{"formula": "amorphous oxide of In and Zn in the atomic ratio 2:1", "case": "O atom (bonded to 3 In and 1 Zn; 3.17 Å from the defect) at an O vacancy (charge 0; the missing O was bonded to 3 In and 1 Zn; nearest metals In at 1.6 Å, Zn at 1.8 Å, In at 2.0 Å, In at 2.9 Å and In at 3.7 Å)", "xc": "LAK on r2SCAN geometries", "remark": "such values missed their lab check; a learned potential made the glass; includes a lasting rearrangement of the glass", "quadrupole coupling C_Q of ¹⁷O [MHz]": -2.09}
{"formula": "germanium-I", "case": "Ir_Ge, at the measured lattice, charge -1, atom: Ge with 1 Ir at 2.35 Å and 3 Ge at 2.44 to 2.49 Å, 2.3 Å from the defect", "xc": "DFT-r2SCAN", "remark": "the ground state's spin is unsure", "Bader charge of Ge (ground state) [e]": 0.25, "change in the Bader charge of Ge (from the perfect crystal) [e]": 0.25}
{"formula": "zinc-blende GaAs", "sg": "F-43m", "case": "Ga on As's site next to Ga on As's site, charge -1, spin 1/2, about C1 symmetry, nucleus: As with 4 Ga at 2.44 to 2.47 Å, 3.93 Å from the atom with the most spin", "xc": "DFT-HSE06", "remark": "sensitive to the k-mesh", "quadrupole coupling eQVzz/h of ⁷⁵As [MHz]": -41.9, "field-gradient asymmetry η": 0.59, "net spin on the atom (in its Voronoi cell) [electrons]": 0.070, "net s spin on the atom (in its PAW sphere) [electrons]": 0.003, "net p spin on the atom (in its PAW sphere) [electrons]": 0.039, "net d spin on the atom (in its PAW sphere) [electrons]": 0.001}
{"formula": "orthorhombic ordered Mg0.5Zn0.5O", "sg": "#26", "case": "Pb_Zn, an ordered alloy", "xc": "DFT-r2SCAN", "Bader charge of the Pb atom (defect charge +2) [e]": 1.96, "Bader charge of the Pb atom (defect charge +1) [e]": 1.56, "Bader charge of the Pb atom (defect charge 0) [e]": 1.26}
{"formula": "Co adatom on pseudomorphic 2 ML Nb/Mo(110)", "xc": "DFT-PBEsol", "remark": "the same calculation in r2SCAN+rVV10 missed its lab check on metal adatoms; functionals disagree on its spin; the added element's arrangement is assumed", "adsorption energy from the free atom (negative if bound) [eV]": -4.965}
{"formula": "cubic hafnium nitride", "sg": "#225", "case": "Nb_Hf, rich limits set by the pure elements or spontaneous vacancies, ignoring other compounds", "xc": "PBEsol on r2SCAN geometries", "remark": "not checked against measurements", "solution energy (Hf-rich, Nb from bulk Nb) [eV]": 0.93, "solution energy (N-rich, Nb from bulk Nb) [eV]": -0.97}
{"formula": "tetragonal zirconium silicate", "sg": "#141", "case": "(Al_Si–N_O) defect complex, charge +3, spin 1/2, about C1 symmetry, nucleus: Zr with 8 O at 2.08 to 2.65 Å, 3.44 Å from the atom with the most spin", "xc": "r2SCAN on HSE06 geometries", "remark": "the isotropic part is numerically unsure by about 3 MHz; the isotropic part lacks core polarization; in a test radical the isotropic part was over 25% off the all-electron value", "isotropic ⁹¹Zr hyperfine coupling a [MHz]": -3.58}
{"formula": "splitting of surface-bound CH3OH into surface-bound CH3O and one hydrogen adatom on iridium (111) precovered with methylcyclopentadienyl at an areal density of 1.9 nm⁻²", "case": "1.61 nm² cell", "xc": "r2SCAN+rVV10//rev-vdW-DF2", "remark": "the same calculation in rev-vdW-DF2 missed its lab check on clean surfaces' barriers; any barrier to entering the layer is left out", "energy of the transition state relative to the gas-phase reactant [eV]": -0.05}
{"formula": "hydrolytic cleavage of the silicon–oxygen bond of the SiGe model compound Si(GeH3)3-OH by H2O in an aqueous medium", "case": "3 further explicit waters, in pure water, associative path", "xc": "ωB97M-V/SMD//B3LYP-D4", "remark": "this method missed its lab check", "Gibbs energy barrier at 25 °C (largest rise from the reactants or any minimum reached first) [kJ/mol]": 84.1, "log10 of the Eyring rate per bond in s⁻¹ (25 °C, in pure water)": -1.9}
{"formula": "cubic nickel disilicide", "sg": "#225", "case": "Co_i", "xc": "DFT-r2SCAN", "remark": "not checked against measurements; it pushes an atom of Ni off its site", "solution energy (against bulk Co) [eV]": 0.35}
{"formula": "gas-phase formation of SiH2ClI and SiI(CH3)3 from SiH2I2 and SiCl(CH3)3 via ligand exchange", "xc": "PW6B95-D3(BJ)//ωB97X-D3(BJ)", "remark": "not checked against measurements", "reaction enthalpy at 298 K [kJ/mol]": 3.5}
{"formula": "orthorhombic iridium monosilicide", "sg": "#62", "case": "vacancy-assisted Ga migration, on Si's site, paired with a vacancy of Si, axes b < a < c", "xc": "DFT-r2SCAN", "remark": "not checked against measurements", "solute-vacancy binding energy (positive if they attract) [eV]": 0.15}